Calculated properties

CCSD(T)//ωB97X-D3(BJ) run on gas-phase dissociative ionization e⁻ + Li(MeCp) → Li + MeCp⁺ + 2 e⁻ (remark: not checked against measurements; a ground state's spin is unsure) finished: thermochemical threshold at 0 K = 11.64 eV
r²SCAN+rVV10 run on hydroxylated bixbyite In2O3(111) (3.4 bridging OH nm⁻²) after exchange of 1.1 OH nm⁻² for Cl, A = 1.78 nm² per surface cell (remark: from a provisional projection) finished: mean Cl-In ICOHP for added Cl bonded to 2 In = -2.75 eV, mean ICOBI per Cl–In bond, added Cl with 2 In neighbours = 0.38
scalar-relativistic Hartree-Fock run on an isolated pair of neutral Ni and Rb atoms, lowest electronic state found, head-on collision, by centre-of-mass energy (remark: not checked against measurements) finished: closest-approach distance at 3000 eV = 0.4084 angstrom
r²SCAN-D4/SMD//B3LYP-D4 run on formation of SiH3(OH) and SiF(OH)2(CH2Cl) from HF and Si(OH)2(CH2Cl)(OSiH3) in aqueous solution, undissociated solutes at 1 mol L⁻¹ in pure water, no explicit solvent molecules (remark: checked against only a few measurements; the continuum hydrates HF too weakly) finished: Gibbs free energy change for the reaction at 25 °C = -29.7 kJ mol⁻¹
r²SCAN+rVV10//rev-vdW-DF2 run on surface reaction HN(CH3)2_ads → N(CH3)2_ads + H_ads on NiAl(110), Al/Ni termination (remark: the same calculation in rev-vdW-DF2 missed its lab check) finished: reaction barrier measured from the adsorbed reactant = 1.11 eV, transition-state level on the energy profile, with the gas-phase reactant as zero = -0.11 eV
scalar-relativistic LDA run on isolated Ca⁰–I⁰ atom pair, lowest electronic state found, relative to the separated-atom limit (remark: not checked against measurements) finished: interatomic potential energy U(r) at r = 0.6 Å = 1035.5 eV, interatomic potential energy U(r) at r = 0.7 Å = 618.0 eV, interatomic potential energy U(r) at r = 0.8 Å = 395.6 eV, interatomic potential energy U(r) at r = 0.9 Å = 264.8 eV, interatomic potential energy U(r) at r = 1 Å = 181.9 eV, interatomic potential energy U(r) at r = 1.1 Å = 125.3 eV
r²SCAN on r²SCAN+rVV10 geometries run on pristine copper (111) substrate, Cl atom (bonded to Sb) of intact adsorbed SbCl3, coverage = 1.14/nm2 (remark: at best metastable, as a reacted form is lower; a charge-transfer final state, so the main line may lie higher) finished: final-state Bader charge of Cl, including the core-hole charge = 0.01 e, increase in the adsorbate's Bader electron population with the core hole (an overestimate of the charge transfer) = 0.82
transition-state theory on r²SCAN+rVV10 run on bare W(110), reaction Hf(MeCp)2Me2 → HfC13H15* + H* + H* + CH3* (in which further bonds part too; Hf(MeCp)2Me2 = dimethylbis(methylcyclopentadienyl)hafnium), 1.13 nm² cell, gas at 10 Pa (remark: this method missed its lab check on sticking probabilities; a higher saddle may lie on the way; crowded by its periodic images; other bonds change too; the adsorbed molecule has a nearly broken bond; with estimated vibrations) finished: Arrhenius activation energy of the surface reaction starting from the adsorbed state at 250 °C = 0.10 eV, base-10 logarithm of the Arrhenius A factor for reaction from the adsorbed precursor state in s⁻¹ at 250 °C = 13.4, log k (base 10, k in s⁻¹) for the surface reaction from the adsorbed state at 250 °C = 12.4